Simulation summary

HfNi4Ga3 (space group P4/mmm) by DFT-r2SCAN → states at the Fermi level 0.47 per eV per atom
SmRh (space group Pm-3m) by DFT-r2SCAN → states at the Fermi level 0.57 per eV per atom
monoclinic Hf₄In₃N₃Y₂ (space group C2/c) by DFT-r2SCAN → states at the Fermi level 0.31 per eV per atom
hexagonal AsNiSm (space group P-6m2) by DFT-r2SCAN → states at the Fermi level 0.55 per eV per atom
tetragonal CCoInMn₂ (space group P4/mmm) by DFT-r2SCAN → states at the Fermi level 0.37 per eV per atom
cubic AgInScZn (space group F-43m) by DFT-r2SCAN → states at the Fermi level 0.31 per eV per atom
trigonal CuPt₂Zn₃ (space group P-3m1) by DFT-r2SCAN → states at the Fermi level 0.31 per eV per atom
Ag2MgInTe4 (space group I-4) by r2SCAN+rVV10 → states at the Fermi level 0.59 per eV per atom
orthorhombic P₃PuTh₂ (space group Immm) by DFT-r2SCAN → states at the Fermi level 0.50 per eV per atom
YHfN2 (space group R-3m) by DFT-r2SCAN → states at the Fermi level 0.21 per eV per atom
tetragonal Ca₂NiRuSi₂ (space group P-4m2) by DFT-r2SCAN → states at the Fermi level 0.55 per eV per atom
hexagonal AsC₂Cr₄Ga (space group P-6m2) by DFT-r2SCAN → states at the Fermi level 0.39 per eV per atom